RPA@r2SCAN predicts that Hf2Mn in I4/mmm, #139 has an E_f of 0.0 eV/atom.
DFT-r2SCAN predicts that NiAs-type BaO in P63/mmc, #194 has a lattice constant a of 3.787 Å, a lattice parameter c of 6.617 Å, a ρ of 6.197 g/cm3, a mean NN distance of 2.742 Å and an avg. distance from Ba to its 6 NNs of 2.742 Å. In experiments on BaO (cubic, Fm-3m), the density is 5.992 g/cm³ (single crystal, 298 K).
r2SCAN+rVV10 predicts that Zr2SSeTe2 in P3m1, #156 (-2% biaxial strain in the (0001) plane) has an out-of-plane strain normal to (0001) of 1.292 %.
DFT-HSE06 predicts that LiAgCl2 in P-4m2, #115 has a calculated VBM–CBM gap of 3.9 eV.